{"compound": "ordered Zr0.75Ti0.25S2", "space_group": "R-3m, rhombohedral", "system": "hole carriers", "method": "HSE06 with spin–orbit coupling", "Seebeck coefficient at 600 K and a carrier concentration of 1e+18 cm⁻³ [μV K⁻¹]": 683, "Seebeck coefficient at 600 K and a carrier concentration of 1e+19 cm⁻³ [μV K⁻¹]": 485, "Seebeck coefficient at 600 K and a carrier concentration of 1e+20 cm⁻³ [μV K⁻¹]": 288, "Seebeck coefficient at 600 K and a carrier concentration of 1e+21 cm⁻³ [μV K⁻¹]": 110}
{"compound": "ordered In0.75Al0.25Sb", "space_group": "I-42m, tetragonal", "system": "hole carriers", "method": "r²SCAN with spin–orbit coupling", "remark": "The undoped crystal's own electrons and holes change the coefficient by 10 μV/K or more up to 10¹⁸ per cm³ at 600 K and up to 10¹⁹ at 900 K, and the second set's often at heavier doping and lower temperature too. Those values, of which some even have their sign reversed, hang on the gap, and on giving electrons and holes the same relaxation time. r2SCAN usually makes a gap too narrow. HSE06 gives these bands a gap of 0.64 eV", "Seebeck coefficient at 600 K and a carrier concentration of 1e+18 cm⁻³ [μV K⁻¹]": 445, "Seebeck coefficient at 600 K and a carrier concentration of 1e+19 cm⁻³ [μV K⁻¹]": 313, "Seebeck coefficient at 600 K and a carrier concentration of 1e+20 cm⁻³ [μV K⁻¹]": 142, "Seebeck coefficient at 600 K and a carrier concentration of 1e+21 cm⁻³ [μV K⁻¹]": 53}
{"compound": "Sr2LaTaN4", "space_group": "Pmn21", "system": "electrons", "method": "r²SCAN with spin–orbit coupling", "Seebeck coefficient at 600 K and a carrier concentration of 1e+18 cm⁻³ [μV K⁻¹]": -619, "Seebeck coefficient at 600 K and a carrier concentration of 1e+19 cm⁻³ [μV K⁻¹]": -421, "Seebeck coefficient at 600 K and a carrier concentration of 1e+20 cm⁻³ [μV K⁻¹]": -230, "Seebeck coefficient at 600 K and a carrier concentration of 1e+21 cm⁻³ [μV K⁻¹]": -74}
{"compound": "TbTaO4", "space_group": "P2/c", "system": "electrons", "method": "hybrid DFT (HSE06)", "Seebeck coefficient at 600 K and a carrier concentration of 1e+18 cm⁻³ [μV K⁻¹]": -711, "Seebeck coefficient at 600 K and a carrier concentration of 1e+19 cm⁻³ [μV K⁻¹]": -513, "Seebeck coefficient at 600 K and a carrier concentration of 1e+20 cm⁻³ [μV K⁻¹]": -317, "Seebeck coefficient at 600 K and a carrier concentration of 1e+21 cm⁻³ [μV K⁻¹]": -138}
{"compound": "Be1 O2 Zn1", "space_group": "I-42d, tetragonal", "system": "mobile electrons", "method": "HSE06 with spin–orbit coupling", "Seebeck coefficient at 600 K and a carrier concentration of 1e+18 cm⁻³ [μV K⁻¹]": -463, "Seebeck coefficient at 600 K and a carrier concentration of 1e+19 cm⁻³ [μV K⁻¹]": -268, "Seebeck coefficient at 600 K and a carrier concentration of 1e+20 cm⁻³ [μV K⁻¹]": -103}
{"compound": "C14H8Li2O4", "space_group": "P21/c", "system": "holes", "method": "r²SCAN with spin–orbit coupling", "remark": "The holes are so heavy that they may hop rather than move in bands, which the calculation assumes", "Seebeck coefficient at 600 K and a carrier concentration of 1e+18 cm⁻³ [μV K⁻¹]": 748, "Seebeck coefficient at 600 K and a carrier concentration of 1e+19 cm⁻³ [μV K⁻¹]": 549, "Seebeck coefficient at 600 K and a carrier concentration of 1e+20 cm⁻³ [μV K⁻¹]": 350, "Seebeck coefficient at 600 K and a carrier concentration of 1e+21 cm⁻³ [μV K⁻¹]": 147}
{"compound": "Sr2PtTeO6", "space_group": "C2/m", "system": "holes", "method": "r²SCAN with spin–orbit coupling", "Seebeck coefficient at 600 K and a carrier concentration of 1e+18 cm⁻³ [μV K⁻¹]": 770, "Seebeck coefficient at 600 K and a carrier concentration of 1e+19 cm⁻³ [μV K⁻¹]": 572, "Seebeck coefficient at 600 K and a carrier concentration of 1e+20 cm⁻³ [μV K⁻¹]": 373, "Seebeck coefficient at 600 K and a carrier concentration of 1e+21 cm⁻³ [μV K⁻¹]": 177}
{"compound": "Ag1 P1 Sr1", "space_group": "P6_3/mmc, hexagonal", "system": "mobile electrons", "method": "r²SCAN with spin–orbit coupling", "remark": "The undoped crystal's own electrons and holes change the coefficient by 10 μV/K or more up to 10¹⁸ per cm³ at 600 K and up to 10¹⁹ at 900 K, and the second set's often at heavier doping and lower temperature too. Those values, of which some even have their sign reversed, hang on the gap, and on giving electrons and holes the same relaxation time. r2SCAN usually makes a gap too narrow. HSE06 gives these bands a gap of 0.89 eV", "Seebeck coefficient at 600 K and a carrier concentration of 1e+18 cm⁻³ [μV K⁻¹]": -566, "Seebeck coefficient at 600 K and a carrier concentration of 1e+19 cm⁻³ [μV K⁻¹]": -536, "Seebeck coefficient at 600 K and a carrier concentration of 1e+20 cm⁻³ [μV K⁻¹]": -343, "Seebeck coefficient at 600 K and a carrier concentration of 1e+21 cm⁻³ [μV K⁻¹]": -163}